r2SCAN+rVV10 predicts that a freestanding (001)-oriented Hf0.5Zr0.5O2 thin film 6 cation layers thick, cut from the ferroelectric orthorhombic Pca2_1 phase (polar axis c, Hf and Zr in alternate planes, 1×2 cell, with 1 × (F⁻ added on the positive face and O replaced by F on the negative face) per 53 Å² cell) (remark: not checked against measurements) has a polar displacement in the film's middle as a share of the bulk's (along the bulk's direction) of 59 %, a polar displacement of the cations relative to the anions in the film's middle (in-plane magnitude) of 0.014 Å and a polar displacement of the cations relative to the anions in the film's middle (toward the positive face) of 0.170 Å.